[LAK on r2SCAN geometries] amorphous InGaZnO4 (cooled at 270 K/ps), O atom (bonded to 2 Ga and 1 Zn; 3.11 Å from the defect) at an O vacancy (charge 0; the missing O was bonded to 2 In, 1 Ga and 1 Zn; nearest metals Ga at 1.5 Å, Zn at 2.2 Å, In at 2.3 Å, In at 2.8 Å and Ga at 3.3 Å) (remark: such values missed their lab check; a learned potential made the glass): C_Q (e²qQ/h) of ¹⁷O = 4.84 MHz